Calculated properties

Compound & Space group & Case & Functional & Result \\
\hline
CdO & P42/mnm & Al substituting for Cd, 1 in 16 & r2SCAN meta-GGA & unit cell dimension a 6.044 Å; cell parameter along the c axis 3.614 Å; average distance from the dopant site to its 4 nearest neighbors 1.797 Å; lattice volume change on a per-atom basis -2.797 % \\
CoIrGeSi & No. 4 & - & r2SCAN meta-GGA & unit cell dimension a 4.592 Å; cell parameter along the b axis 4.724 Å; cell parameter along the c axis 4.756 Å; density 11.33 g/cc; average nearest-neighbor distance 2.321 Å; angle β between the conventional lattice vectors a and c 91.24 ° \\